Calculated properties

[DFT (r2SCAN)] Pa2Fe3Co (R-3m, No. 166): density ρ = 12.50 g/cm³, energy relative to competing phases = 32 meV atom⁻¹, cohesive energy Ec = 5.31 eV/atom, density of states at the Fermi level = 1.06 per eV per atom